Calculated properties

Crystal	Space group	Case	Method	Density of states within about 0.4 eV of the Fermi level [states/eV per atom]
Pt3S2Se2Te2	Cm	neutral S self-interstitial, 36-atom cell	optB88-vdW	0.261
RuB2	Pmmn	Si substituting for Ru, 12.5% Si	HSE12	0.148